amorphous InGaZnO4, Ga atom (bonded to 4 O; 3.93 Å from the defect) at interstitial H (charge -1; as H on metal; nearest metals Ga at 1.7 Å, Zn at 1.7 Å, Ga at 3.0 Å, In at 3.3 Å and Ga at 3.4 Å)
functional: r2SCAN meta-GGA
remark: not checked against measurements; a learned potential made the glass; the structure isn't a minimum in HSE06; usually not the lowest form at this charge; without the cell's charged background, about 0.2 eV higher per unit of positive charge; with the core hole its sign may differ
initial-state gallium 1s core-electron binding energy minus its mean value in the film without defects: -0.02 eV
Ga 1s BE shift (initial state only, same atom, defective minus pristine): 0.00 eV

single-silanol-terminated (101) surface of α-cristobalite SiO₂ with a hydroxyl density of 4.9 nm⁻², etch step (*O)3Sn(OH) + HF(g) + H2O(g) → (*O)3SnF + H2O(g) + H2O(g) (HF replacing OH, with H2O as the proton's relay; Sn in place of the reacting Si atom), 1.63 nm² slab model
functional: HSE06-D3(BJ)//r²SCAN+rVV10 with a ωB97M-V cluster correction
remark: r2SCAN+rVV10 missed its lab check on barriers; a barrierless path may exist; a higher saddle may lie on the way; the saddle covers only a later part of the step
transition state energy ETS referenced to the free reactants: -1.30 eV